Simulation summary

formula  space group  case  theory  remark  result
PtCl3I  No. 12  (001)-plane biaxial strain: +1.2%  rVV10  -  softest optical mode frequency at q = 0 (negative if unstable) 50.67 1/cm
RaSnF6  R-3  -  GGA-PBEsol  without LO-TO splitting  highest-frequency Γ mode without LO–TO splitting 553 1/cm
SrMgAsH  P3m1  -  GGA-PBEsol  doubtful: it relaxed to a cell whose proportions differ from the given one's by over 8%  Debye temperature from elastic wave velocities 297.4 K
SiSTe  No. 166  -  HSE06+D3(BJ)  -  calculated E_g 0.00 eV
ordered ZnSn0.5Si0.5O3  No. 146  +3.6% biaxial strain parallel to (11-20), zero out-of-plane strain  CHGNet 0.3.0+D3(BJ) (machine-learned potential)  -  E_strained − E_unstrained 31.16 meV atom⁻¹; mean in-plane normal stress in the tension-positive convention 12.54 GPa
ordered Ga2.5Al1.5N3As  No. 156  -  GGA-PBEsol  -  formation energy per atom -0.48 eV per atom
ordered NaCd0.5Zn1.5Al0.5Ga0.5S4  No. 1  at the lattice parameters of Ag2CdZn3AlGaS8  TM  -  calculated minimum direct energy gap 2.743 eV
Sr6GeO8  No. 225  -  r²SCAN  without LO-TO splitting  highest-frequency Γ mode without LO–TO splitting 494 1/cm